DFT results

With rev-vdW-DF2//r²SCAN+rVV10, we obtain for the reaction Hf(NMe2)4 → Hf(NMe2)3* + NMe2* (Hf(NMe2)4 = tetrakis(dimethylamido)hafnium) at a full inhibitor layer of octylphosphonic acid (bound by OctPO3H2 → PC8H18O3* + ½ H2; 5.4 per nm²) on bare tungsten(110) (surface cell area 1.48 nm²) (remark: not checked against measurements; a surface atom is drawn up, over an unknown barrier; from a constrained structure, not a true saddle; its electronic state is in doubt; the inhibitors move aside, over an unknown barrier) an E_TS − E(separated reactants) of 15.20 eV, an activation energy from the adsorbed state of 15.74 eV and a change in transition-state energy on inhibition, inhibited minus uninhibited, most favourable site on each surface of 18.20 eV.
With optB88-vdW//r²SCAN+rVV10, we obtain for the reaction [C6H6N]* + CoCp(CO)2 → C5H5* + [C6H6N]Co(CO)2 (CoCp(CO)2 = dicarbonyl(cyclopentadienyl)cobalt) at a full inhibitor layer of aniline (bound by aniline → C6H6N* + ½ H2; 5.4 per nm²), less one molecule per cell, on bare copper(111) (surface cell area 1.48 nm²) (remark: not checked against measurements; a higher saddle may lie on the way; a lower path may exist; an inhibitor lifts off the surface, over an unknown barrier; from a constrained structure, not a true saddle) an E_TS − E(separated reactants) of 2.15 eV and an activation energy from the adsorbed state of 2.74 eV.
With r²SCAN+rVV10, we obtain for the reaction [C4H9S]* + Ru(tmm)(CO)3 → [C4H9S]Ru(tmm)(CO)2* + CO (Ru(tmm)(CO)3 = tricarbonyl(trimethylenemethane)ruthenium) at a full inhibitor layer of butanethiol (bound by BuSH + F* → C4H9S* + HF; 4.2 per nm²) on amorphous HfO₂ surface with 6.7 F atoms per nm² (surface cell area 1.19 nm²) (remark: not checked against measurements; an unconfirmed saddle; one patch of a glass that a learned potential made; the slab has a lower form) an E_TS − E(separated reactants) of 1.63 eV and an activation energy from the adsorbed state of 2.32 eV.